Computed values

crystal & case & functional & remark & segregation energy from a substitutional site in bulk Mo (negative if bound) (most stable site) [eV] \\
\hline
V at the bcc Mo Σ5 (210)[001] symmetric tilt GB & one solute atom per 0.89 nm² & r²SCAN & this method missed its lab check & -0.02 \\